Simulation summary

According to r²SCAN+rVV10, the reaction Si-O + HBr → Si-Br + H-O of one molecule with one Si-O bond in amorphous carbon-doped silicon oxide (SiCOH) with a methyl/Si molar ratio of two thirds (represented by Si27C18O45H54) (at one 1.63 Å bond picked for a low transition state, with the attacked Si bonded to 3 O and 1 C, and the leaving O to 2 Si at an angle of 140° to the bond) (remark: the glass is a bond-switching model) has a ZPE correction to the energy of the reactant complex (relative to the isolated molecule and pristine glass) of 0.04 eV and a zero-point energy correction to the reaction energy (relative to the free gas and the empty glass) of 0.13 eV. At the harmonic transition-state theory on RPBE//rev-vdW-DF2 level, the reaction H2* → 2 H* on Rh(111) precovered with 9.9 O per nm² (1.01 nm² cell) (remark: the layer rearranges into a higher form than its reference, and a lower one may exist; the search may have missed a lower arrangement of the layer; getting through the layer probably has a higher barrier) shows a decadic logarithm of the forward rate coefficient in s⁻¹ at 200 °C of 3.5, a decadic logarithm of the forward rate coefficient in s⁻¹ at 300 °C of 4.7, a decadic logarithm of the forward rate coefficient in s⁻¹ at 400 °C of 5.5, a log10 of the reverse rate constant in s⁻¹ at 300 °C, per site at unit coverages of 9.9 and a log10 of the reactive uptake coefficient at 300 °C, excluding site blocking by the layer of -8.0. According to scalar-relativistic Hartree-Fock, a single gas-phase pair of neutral Cu and Pd atoms (lowest electronic state found, head-on collision, by centre-of-mass energy) (remark: not checked against measurements) has a r_min(E = 1000 eV) of 0.610 Å and a r_min(E = 3000 eV) of 0.4403 Å. According to r²SCAN+rVV10, the band of the wag of CH2 bonded to C and Si (mixed with the rock of CH3 bonded to C; one mode per cell) at the reacting site after the step Si-H* + Si(nPr)(OMe)3 → Si-Si(nPr)(OMe)2* + MeOH on 2×1-reconstructed (100) face of silicon with one hydrogen atom chemisorbed on every dimer atom (1.2 nm² cell) (remark: the product may have lower forms) has a contribution of the assigned motion to the band of 65 %. At the rev-vdW-DF2 level, C in place of one Si atom 3.5 Å below the Ni-terminated δ-Ni2Si(100) surface (axes b < a < c) shows a C height above the topmost atoms of the clean surface of -3.28 Å, a shift of C from its lattice site of 0.80 Å, a nearest C–Ni separation of 1.83 Å, a net charge on carbon (Bader partitioning) of -0.63 e and a maximum host-atom displacement Δr_max of 0.43 Å. At the LAK with a full core hole on r²SCAN geometries level, an O atom (neighbours In at 2.05 Å (which has 5 O), In at 2.08 Å (5 O), In at 2.31 Å (6 O), In at 2.56 Å (6 O)) in amorphous 3:1:2 indium-gallium-zinc oxide (defect-free, quenched sample 3, 1 eV broadening, energy scale calibrated to ZnO's measured peak) (remark: not checked against measurements; a learned potential made the glass) shows an absolute height of the 1st of 3 peaks in the oxygen K-edge absorption spectrum of 1.31 Mb, a σ_peak (O K-edge, 2nd of 3 peaks) of 0.63 Mb and an O K-edge XANES peak cross-section (peak 3 of 3) of 0.40 Mb. At the one-shot HSE06 on r²SCAN+rVV10 orbitals and geometries level, a substrate-free HfO2 film with a thickness of 8 cation layers, cut parallel to the (011) plane of the polar Pca21 crystal (polar axis c, with 3 × (O replaced by 2 F) on each face per 37 Å² cell) (remark: this method missed its lab check; the k-mesh can miss a band edge) shows an ionisation potential from the bulk valence band maximum at the positively polarised face of 9.15 eV and an IP (bulk VBM, P⁻ surface) of 10.30 eV. At the transition-state theory on rev-vdW-DF2//r²SCAN+rVV10 level, the reaction GeH4 → GeH3* + H* (with the H going to the surface's O) on a-Al2O3 (7.2 OH/nm²) (1.11 nm² cell, gas at 10 Pa) (remark: this method missed its lab check on sticking probabilities; includes a surface proton's move; one patch of a glass that a learned potential made; the slab has a lower form; with estimated vibrations) shows a log10 of the forward rate constant from the adsorbed state (s⁻¹) at 250 °C of -0.3.